Within r2SCAN, MgTaPd6 in P4/mmm is found to have a length of lattice vector a of 3.941 Å and a lattice parameter c of 7.825 Å.
Within r2SCAN, a Sn-for-Ge substitution (site 3 of 3) in Sr2Pt3ZnGe4 in C222 (1 in 12) is found to have a length of lattice vector a of 6.287 Å, a unit cell dimension b of 6.229 Å, a lattice parameter c of 10.24 Å, an average nearest-neighbor distance at the 5-coordinate dopant site of 2.779 Å and a change in cell volume per atom of 1.536 %.
An As-for-Te substitution (site 3 of 3) in ordered HgS0.2Se0.2Te0.6 in Cm (1 in 9) was studied in PBEsol, where its length of lattice vector a equals 7.684 Å, its unit cell dimension b equals 4.439 Å, its lattice parameter c equals 18.43 Å, its average nearest-neighbor distance at the 4-coordinate dopant site equals 2.557 Å and its change in cell volume per atom equals -1.621 %.
A P-for-Se substitution (site 2 of 2) in ordered Sn3SbTe0.5Se1.5 in P-1 (1 in 9) was studied in r2SCAN (remark: doubtful: the cells may differ in a second way, such as a distortion that only some of them made, so their differences needn't come from the stated change), where its length of lattice vector a equals 4.303 Å, its unit cell dimension b equals 8.492 Å, its lattice parameter c equals 9.857 Å, its average nearest-neighbor distance at the 6-coordinate dopant site equals 2.909 Å and its change in cell volume per atom equals 0.791 %.